{"formula": "Pu3KRb2O12", "sg": "R-3m", "xc": "r²SCAN", "average volume per atom [Å3/atom]": 18}
{"formula": "Sr2LuIrO6", "sg": "P21/c", "xc": "r²SCAN", "mean Bader basin volume V_Bader of Sr [Å3]": 16.3, "mean Bader basin volume V_Bader of Lu [Å3]": 11.2, "mean Bader basin volume V_Bader of Ir [Å3]": 11.1, "mean Bader basin volume V_Bader of O [Å3]": 13.2}
{"formula": "NpPdCsSe3", "sg": "Cmcm", "xc": "r²SCAN+rVV10", "N_4d(EF) of Pd in states/(eV·Pd atom)": 0.69, "N_6d(EF) of Np in states/(eV·Np atom)": 0.15, "N_5f(EF) of Np in states/(eV·Np atom)": 0.74, "N_4p(EF) of Se in states/(eV·Se atom)": 0.31}
{"formula": "Bi4CaS7", "sg": "Cm", "xc": "r²SCAN+rVV10", "energy separation between the two highest valence bands [eV]": 0.46}